DFT results

We ran PBEsol ΔSCF on r2SCAN+rVV10 geometries on a C atom (in C2H5; bonded to 2 H and C, and to Si of the surface; one of 2 alike) of reacted AlEt3 (split into C2H5Al (on Co and Si) and 2 × C2H5 (on Si)) on clean Si-Co-Si trilayer-terminated CoSi2(111) (adsorbate coverage of 0.91 per nm²) (remark: its lab check passed, but had no case like this; other products may be lower) and found that its core-level C 1s binding energy (from the Fermi level, calibrated to one measured line) is 283.52 eV.
When the reaction [C4H12NSi]H* + MoCl5 → [C4H12NSi]MoCl4* + HCl at a full inhibitor layer of bis(dimethylamino)dimethylsilane (bound by SiMe2(NMe2)2 + 2 H* → SiC4H13N* + C2H7N; 2.0 per nm²) on amorphous WO3 with an OH density of 4.1 nm⁻², as a model of native W oxide (1.46 nm² slab cell, gas phase at 10 Pa) is calculated with transition-state theory on optB88-vdW//r2SCAN+rVV10 (remark: not checked against measurements; one patch of a glass that a learned potential made; other bonds change too; the reference layer relaxed to a lower form; with estimated vibrations), the Arrhenius activation energy of the reaction from the adsorbed state (400 °C) is 0.29 eV, the log10 of the rate constant of the reaction from the adsorbed state in s⁻¹ (400 °C) is 10.5 and the log10 of the reaction probability per collision (400 °C) is -0.9.
We ran r2SCAN on an O atom (bonded to 1 In and 3 Ga; to 1 In and 2 Ga without the defect; 2.75 Å from the defect) at interstitial H (charge -1; as a hydroxyl; nearest metals Ga at 2.4 Å, Ga at 2.4 Å, Ga at 2.5 Å, In at 2.7 Å and In at 2.9 Å) in amorphous multicomponent oxide with In, Ga and Zn cations in a mole ratio of 1:4:1 (remark: not checked against measurements; a learned potential made the glass; metals trap two of the electrons, and in HSE06 such forms are almost never as stable as charge +1; includes a lasting rearrangement of the glass; without the cell's charged background, about 0.2 eV higher per unit of positive charge; with the core hole its sign may differ) and found that its initial-state O 1s binding-energy shift (relative to its element's mean in the defect-free film) is -0.14 eV and its initial-state O 1s binding-energy shift (relative to the same atom without the defect) is 0.34 eV.
When the band of the Ga-H stretch of GaH bonded to three N (one mode per cell) at the reacting site before the step H* + H* → H2(g) (at two bonded surface atoms (Ga-H and N-H)) on otherwise clean GaN(10-10) (cell covering 1.3 square nanometres) is calculated with r2SCAN+rVV10, the mean length of the stretching bonds is 1.548 Å and the Cartesian force constant between the bond's two atoms (along the bond) is 13.1 eV/Å².
When the breakup of the free negative ion Ta(NH2)⁻ into separated Ta and NH2⁻ fragments is calculated with ωB97M-V//ωB97X-D3(BJ) (remark: not checked against measurements; an atom's spin-orbit lowering may be too small), the dissociation energy at 0 K is 3.35 eV.
We ran HSE06 on near-interfacial V_O defect with one N atom added, a-HfO2 on a-InGaZn4O7 (a-InGaZn4O7 side of interface 1, d = 2.7 Å) (remark: one site in one model; this method missed its lab check) and found that its isotropic N-14 hyperfine coupling of the atom with the most spin (charge state 0) is 28.6 MHz.
When tin on the silicon site complexed with interstitial oxygen in alpha-quartz silica (q = -2) is calculated with r2SCAN (remark: such values missed their lab check; the frozen core may make Si's shifts 10 to 20% too large), the initial-state Si 2p binding-energy shift from the perfect crystal (one atom 2.2 Å from the defect's centre) is -2.46 eV, the initial-state Si 2p binding-energy shift from the perfect crystal (one atom 2.9 Å from the defect's centre) is -1.92 eV, the initial-state Si 2p binding-energy shift from the perfect crystal (one atom 3.2 Å from the defect's centre) is -1.95 eV, the initial-state Si 2p binding-energy shift from the perfect crystal (one atom 3.6 Å from the defect's centre) is -1.76 eV and the initial-state Si 2p binding-energy shift from the perfect crystal (one atom 4.2 Å from the defect's centre) is -1.63 eV.
We ran r2SCAN-D4//ωB97X-D3(BJ) on the gas-phase dissociative electron attachment e⁻ + ZrMeF2 → ZrMeF + F⁻ (remark: not checked against measurements; a ground state's spin is unsure) and found that its thermochemical threshold energy at 0 K is 3.63 eV.
When gaseous ZrCp2 (name: bis(cyclopentadienyl)zirconium) is calculated with ωB97X-D3(BJ), the Hirshfeld charge on the Zr atom is 0.27 e, the Hirshfeld charge on each cyclopentadienyl ligand is -0.14 e, the Hirshfeld spin population on the Zr atom is 1.51 and the Hirshfeld spin population on each cyclopentadienyl ligand is 0.25.
We ran r2SCAN+rVV10 on antipolar orthorhombic (Pbca) HfO2 with Y on 12.5% of the cation sites, Ge on 6.25% of the cation sites and compensating vacancies on 3.12% of the O sites (stress-free, one quasi-random Hf26Y4Ge2O62 cell) and found that its volume per cation site is 33.50 Å³.
When Zn on Si's site next to Zn on Si's site in diamond cubic Si (Fd-3m) (charge +1, spin 1/2, about C2h symmetry, nucleus: Si with 4 Si at 2.33 to 2.36 Å, 3.81 Å from the atom with the most spin, mean of 4 alike) is calculated with HSE06 (remark: probably depends on the cell's size; sensitive to the k-mesh; the isotropic part lacks core polarization), the principal ²⁹Si hyperfine value (smallest in size) is -2.65 MHz, the principal ²⁹Si hyperfine value (middle in size) is 3.06 MHz and the principal ²⁹Si hyperfine value (largest in size) is 3.33 MHz.
We ran r2SCAN with half a core hole on an O atom (of a hydroxyl; neighbours Ga at 1.84 Å (which has 4 O), In at 2.17 Å (6 O); H at 0.997 Å; 1.0 Å from the defect) at interstitial H (charge +1; as a hydroxyl; nearest metals Zn at 2.4 Å, Ga at 2.4 Å, In at 2.7 Å, Zn at 3.1 Å and In at 3.1 Å) in amorphous multicomponent oxide with In, Ga and Zn cations in a mole ratio of 1:3:2 (1 eV broadening, energies calibrated against the measured ZnO peak) (remark: not checked against measurements; a learned potential made the glass) and found that its peak cross-section of the O K-edge absorption (1st of 3 peaks) is 0.69 Mb, its peak cross-section of the O K-edge absorption (2nd of 3 peaks) is 1.77 Mb and its peak cross-section of the O K-edge absorption (3rd of 3 peaks) is 0.68 Mb.
When B on C's site next to Ge on C's site in C (Fd-3m) (charge +1, C3v symmetry) is calculated with r2SCAN, the mean distance from B to 3 C neighbours (for the defect's B) is 1.524 Å and the net spin moment is 0 μB.
When the Ti_Mo-O_i pair in Mo (molybdenum) (Im-3m, no. 229) (108-site supercell, pair separation 1.87 Å, 4 common host neighbors, O coordinated by 5 Mo) is calculated with RPBE on rescaled r2SCAN geometries (remark: not checked against measurements), the binding energy (positive if they attract) is 0.765 eV.
When the gas-phase dissociation Zn(OMe)2 → Zn(OMe) + OCH3 is calculated with PBE0-D3(BJ)//ωB97X-D3(BJ) (remark: not checked against measurements), the bond dissociation energy at 0 K is 3.30 eV.
We ran DD-RSH-CAM on rhodium on the boron site in h-boron nitride and found that its zero phonon line (hole capture at charge -1) is 4.45 eV, its relaxation energy (hole capture at charge -1) is 0.68 eV, its mean phonon energy (hole capture at charge -1) is 103 meV, its lower bound on the Huang Rhys factor (hole capture at charge -1) is 6.6, its classical barrier to nonradiative capture (hole capture at charge -1) is 5.20 eV and its emission peak if radiative (hole capture at charge -1) is 3.77 eV.
When yttrium-doped wurtzite Al0.75Sc0.25N (8.33% of cation sites) ((0001) epitaxial film, biaxial strain of -2%, alloy modelled by one Al32Sc12Y4N48 SQS, spatially uniform P reversal passing through hexagonal BN-like layers) is calculated with LDA (remark: not checked against measurements), the switching barrier is 374.8 meV per formula unit and the energy of the reversed state relative to the start, with the dopants left in place is 13.8 meV per formula unit.
When silicon on the sulfur site in zincblende cadmium sulfide (F-43m, no. 216) (each chemical potential set to the energy per atom of the pure element) is calculated with HSE06 (remark: not checked against measurements), the formation energy with Fermi level in mid gap is 4.10 eV, the most stable charge with Fermi level in mid gap is 2 e, the formation energy with Fermi level at valence band top (charge +4) is 0.17 eV, the formation energy with Fermi level at valence band top (charge +2) is 2.00 eV, the formation energy with Fermi level at valence band top (charge 0) is 4.52 eV and the formation energy with Fermi level at valence band top (charge -1) is 6.18 eV.
We ran PBE0-D3(BJ) on gaseous Sn(SH)4 and found that its dipole moment is 0.01 D, its HOMO energy is -7.66 eV, its computed HOMO-LUMO gap is 5.58 eV, its zero-point energy is 96.8 kJ/mol, its standard entropy at 298 K is 432 J/(mol K) and its harmonic wavenumber of the strongest infrared band is 366 cm-1.
When a surface Zr atom (bonded to 6 O, and to O of the adsorbate; 1.6 Å below the adsorbate-free surface's top heavy atom) beside reacted BuPO3H2 (split into C4H10O3P (on Zr) and H (on O)) on OH-terminated m-ZrO2(-111) (4.5 bridging OH nm⁻²) (adsorbate coverage of 0.75 per nm²) is calculated with HSE06 ΔSCF on r2SCAN+rVV10 geometries (remark: its lab check passed, but had no case like this; other products may be lower; less sure for a transition metal in a compound), the core-level Zr 3d5/2 binding-energy shift (relative to the substrate's own line) is -0.24 eV.
We ran transition-state theory on r2SCAN+rVV10 on the reaction N-H* + Ru(EtCp)(dmpd) → N-Ru(EtCp)* + Hdmpd (Ru(EtCp)(dmpd) = (2,4-dimethylpentadienyl)(ethylcyclopentadienyl)ruthenium) at a full inhibitor layer of acetic acid (bound by AcOH + NH2* → C2H3O2* + NH3; 4.3 per nm²), less one molecule per cell, on non-crystalline Si3N4 with 4.3 surface NH2 and 4.3 surface NH per square nanometer (1.16 nm² slab cell, gas phase at 10 Pa) (remark: not checked against measurements; from a constrained structure, not a true saddle; its edge-sharing tetrahedra may be unusually reactive; one patch of a glass that a learned potential made; the slab has a lower form; with estimated vibrations) and found that its Arrhenius activation energy of the reaction from the adsorbed state (250 °C) is 3.15 eV, its log10 of the prefactor of the reaction from the adsorbed state in s⁻¹ (250 °C) is 14.3, its log10 of the rate constant of the reaction from the adsorbed state in s⁻¹ (250 °C) is -16.0, its log10 of the reverse rate constant in s⁻¹ (250 °C) is 4.5 and its log10 of the reaction probability per collision (250 °C) is -26.3.
We ran PBEsol + defect scattering theory on off-center Hf on the Cu site in CuAl2 (copper dialuminide) (I4/mcm, no. 140) (remark: not checked against measurements; a host atom left its site as it relaxed; may depend on the cell's size) and found that its residual resistivity in the dilute limit (averaged over directions) is 14.0 μΩ cm per at.%.
We ran binary-encounter-Bethe (BEB) theory on Hartree-Fock orbitals with an ωB97M-V threshold on gaseous GaMe2(NEt2) (name: (diethylamido)dimethylgallium) (remark: not checked against measurements) and found that its peak total electron-impact ionization cross section is 22.0 Å² and its electron energy at the peak of the ionization cross section is 75 eV.
We ran harmonic transition-state theory on RPBE//rev-vdW-DF2 on the Rh(111) surface reaction step Al(CH3)2(s) + RhCl(CO)2(s) → Al(CH3)2Cl(s) + Rh(CO)2(s), with (s) denoting an adsorbed surface species and found that its log10 of the forward rate constant in s⁻¹ (200 °C, per site at unit coverages) is 9.8, its log10 of the forward rate constant in s⁻¹ (300 °C, per site at unit coverages) is 10.4, its log10 of the forward rate constant in s⁻¹ (400 °C, per site at unit coverages) is 10.7 and its log10 of the backward rate constant in s⁻¹ (300 °C, per site at unit coverages) is 12.4.
We ran r2SCAN on r2SCAN+rVV10 geometries on a freestanding (111)-oriented monoclinic HfO2 (P21/c) thin film with a thickness of 5 cation layers (1 H2O adsorbed on each surface per 49 Å² cell) (remark: not checked against measurements) and found that its energy relative to the bulk monoclinic (P21/c) phase and free H2O at 0 K is 275.6 meV per cation.
When the gas-phase ion-pair formation e⁻ + Ir(O2CH) → Ir⁺ + O2CH⁻ + e⁻ is calculated with PBE0-D3(BJ)//ωB97X-D3(BJ) (remark: not checked against measurements; a ground state's spin is unsure), the thermochemical threshold energy at 0 K is 8.51 eV.
When the intermediate formed during Si–N scission of Si(CH3)3-NHSiH3 (SiCN model cluster) by OH⁻ in water (3 further explicit waters, etchant at 1 mol/L, associative path; at this point: adduct) is calculated with B3LYP-D4/C-PCM, the Si-N distance (bond to the leaving group) is 1.926 Å, the Si-O distance (new bond) is 2.037 Å and the angle between the new bond and the bond to the leaving group is 176 degrees.
We ran PBEsol on tetragonal (P42/nmc) ZrO2 with Y on 6.25% of the cation sites and compensating vacancies on 1.56% of the O sites (clamped to the polar phase's (001) plane at -1% biaxial strain, in its own lowest orientation, one quasi-random Zr30Y2O63 cell) (remark: the same calculation in r2SCAN+rVV10 missed its lab check) and found that its energy relative to the polar Pca21 film is -1.7 meV per formula unit.
When *HCN → *CN + *H on the Al/Ir-terminated IrAl(110) facet is calculated with optB88-vdW//rev-vdW-DF2 (remark: the same calculation in rev-vdW-DF2 missed its lab check), the activation barrier from the adsorbed reactant is 0.81 eV and the energy of the transition state relative to the gas-phase reactant is -0.28 eV.
We ran r2SCAN on an O atom (bonded to 1 In and 2 Zn; to 1 In and 3 Zn without the defect; 1.68 Å from the defect) at an O vacancy holding two H (charge +2; as one H on metal and a hydroxyl; the missing O was bonded to 3 In; nearest metals In at 1.8 Å, In at 2.5 Å, In at 2.7 Å, Zn at 3.3 Å and In at 3.5 Å) in amorphous multicomponent oxide with In, Ga and Zn cations in a mole ratio of 3:1:1 (remark: not checked against measurements; a learned potential made the glass; without the cell's charged background, about 0.2 eV higher per unit of positive charge; with the core hole its sign may differ) and found that its initial-state O 1s binding-energy shift (relative to its element's mean in the defect-free film) is -0.13 eV and its initial-state O 1s binding-energy shift (relative to the same atom without the defect) is -0.07 eV.
When the ligand transfer F* + SOCl2 → Cl* + SOFCl, which hands Cl to a top Zn atom (originally bonded to 4 F and 1 O) on fluorinated wurtzite ZnO(10-10), with 11.9 F per nm² (1.34 nm² cell) is calculated with HSE06-D3(BJ)//r2SCAN+rVV10 (remark: not checked against measurements; the product has a lower form; the surface is metastable, as it has a lower form), the reaction energy (from the separated reactants to the separated products) is 0.35 eV and the desorption energy of the gaseous product is 0.57 eV.
We ran r2SCAN on an In atom (bonded to 4 O; to 5 O without the defect; 3.86 Å from the defect) at interstitial H (charge -1; as H on metal; nearest metals Ga at 1.6 Å, Zn at 1.7 Å, Ga at 3.1 Å, Ga at 3.1 Å and Ga at 3.1 Å) in low-density amorphous InGaZnO4 (5.53 g/cm³) (remark: not checked against measurements; a learned potential made the glass; usually not the lowest form at this charge; without the cell's charged background, about 0.2 eV higher per unit of positive charge; with the core hole its sign may differ) and found that its initial-state In 1s binding-energy shift (relative to its element's mean in the defect-free film) is 0.71 eV and its initial-state In 1s binding-energy shift (relative to the same atom without the defect) is 0.29 eV.